Calculated properties

* orthorhombic Ba₂O₃Pd [Immm], (001) slab, slab thickness = 6.6 Å: r²SCAN conduction band minimum below the vacuum level 2.04 eV